| Compound | Symmetry | Case | Functional | Remark | ΔE_f [eV/atom] | expt. |
|---|---|---|---|---|---|---|
| MgSnO2 | Pmm2 | - | SevenNet-l3i5+D3(BJ) (machine-learned potential) | - | -1.81 | - |
| ordered Si0.25Ge0.75 | P3m1 | - | LDA | - | 0.01 | - |
| WS3 | P4/nmm | - | PBE+D3(BJ) | - | -0.13 | - |
| ordered InAs0.5Sb0.5 | P3m1 | - | PET-OMat-S (machine-learned potential) | - | -0.15 | - |
| WBa3S6 | Fm-3m | - | r²SCAN | - | -1.48 | - |
| cubic perovskite TlNiF3 | Pm-3m | - | RPBE | - | -1.88 | - |
| Ni4ErB | P6/mmm | - | PBE | - | -0.51 | - |
| ordered Sn0.5Si0.5O2 | P6_3mc | - | r²SCAN | doubtful: it includes the strain energy of another functional's geometry | -2.17 | - |
| cubic perovskite lead metastannate | - | initial space group: Pm-3m | LDA | - | -1.68 | - |
| ThBi2 | P4/nmm | - | r2SCAN+SOC | - | -0.67 | - |
| Zr2AlKO6 | Amm2 | - | SevenNet-l3i5+D3(BJ) (machine-learned potential) | - | -2.79 | - |
| Al6As | R-3m | - | PBE | - | 0.15 | - |
| ordered Ni2Ge0.5Si0.5 | Pmc2_1 | - | LDA | doubtful: it includes the strain energy of another functional's geometry | -0.49 | - |
| GaZn4Ni5 | P4/m | - | r²SCAN | - | -0.28 | - |
| NbPbAsO6 | P312 | - | SCAN | - | -1.93 | - |
| Zr2VN3 | C2/m | - | PBE | - | -1.67 | - |
| Al2GaP2N | P3m1 | - | PBEsol+D3(BJ) | - | -0.49 | - |
| rutile TiO2 | P42/mnm | - | r²SCAN | - | -3.32 | formation enthalpy = -944 kJ/mol, or -3.261 eV/atom (rutile, 298 K) |
| MgCd4Se2Te3 | Imm2 | - | PBEsol | - | -0.53 | - |
| rock-salt zirconium nitride | - | - | revPBE | - | -1.59 | formation enthalpy = -87 kcal/mol, or -1.89 eV/atom (298 K) |
| AsSbSeTe2 | - | sheet | r²SCAN | - | -0.09 | - |
| TaWGe2Si2 | P4mm | - | PBE | doubtful: it includes the strain energy of another functional's geometry | -0.16 | - |
| Ni3ErP2 | P6/mmm | - | PBE | - | -0.75 | - |
| VTaSe5 | Pm | - | PW91 | doubtful: it includes the strain energy of another functional's geometry | -0.43 | - |
| ZnSrPF | P4/nmm | - | TPSS | - | -1.92 | - |
| AlCoMnNb | F-43m | - | PBEsol | - | -0.36 | - |
| Zn2MgO3 | P3m1 | ordered P3m1 structure with 33% unlike-atom pairs | PBE+D3 | - | -1.88 | - |
| NbZrN2 | P-6m2 | - | PBE | - | -1.43 | - |
| NbTiN2 | Imma | - | SCAN | doubtful: it includes the strain energy of another functional's geometry | -1.48 | - |
| BaGeCl4 | P4/nmm | - | LDA | doubtful: it includes the strain energy of another functional's geometry | -1.84 | - |
| Fe4TeSO12 | Cmmm | - | r²SCAN | doubtful: it includes the strain energy of another functional's geometry | -1.17 | - |
| WBaSb2 | I4/mmm | - | r²SCAN | doubtful: it includes the strain energy of another functional's geometry | -0.31 | - |